Crystal, Functional, Remark, Result
CsPbBr3(010) (Pnma) on top of BaSnO3(100) (Pm-3m), r²SCAN+rVV10, -, ideal work of separation (W_sep) 1.24 J/m2; closest atomic contact across the interface 2.65 Å; interface dipole potential step ΔV 1.62 eV
HfS3 on HfS2, r²SCAN+rVV10 with HSE06 band edges, this method failed a lab check: barrier for holes, band offset VBM(HfS2) − VBM(HfS3) -0.301 eV
Mo0.25W0.75Te2/In2Se3-oct heterobilayer, r²SCAN+rVV10 with HSE06 band edges, "unreliable, as it has next to no gap", band offset CBM(Mo0.25W0.75Te2) − CBM(In2Se3-oct) 1.49 eV
RbNdO2(0001) (R-3m) on top of MoTe2(0001) (P63/mmc), r²SCAN+rVV10, -, ideal work of separation (W_sep) 0.286 J/m2; closest atomic contact across the interface 3.89 Å; interface dipole potential step ΔV -2.42 eV